B8 magnesium telluride, tellurium-site germanium, 1/24 substitution; HSE06; theoretical largest eigenvalue gap in the neighborhood of the Fermi level 0.880 eV; theoretical E$_{gap}$ (HOMO-LUMO) 0.880 eV; net μ$_{spin}$ per cell 2 μ_B [observed: undoped MgTe (phase not stated): band gap = 3.6 eV]
alpha-cristobalite germanium dioxide, neutral germanium vacancy, calculated in a cell of 24 atoms; HSE06; theoretical largest eigenvalue gap in the neighborhood of the Fermi level 2.713 eV; theoretical E$_{gap}$ (HOMO-LUMO) 2.713 eV; net μ$_{spin}$ per cell 4 μ_B; maximum site-projected spin moment 0.875 μ_B [observed: undoped GeO2 (amorphous): optical gap = 5.63 eV]